DFT results

crystal & symmetry & theory & result \\
\hline
V2B3 & Cmcm & r2SCAN+rVV10 & bulk elastic modulus 297 GPa \\
CrB-type HfAl(001) & Cmcm & PBEsol & work function 4.00 eV \\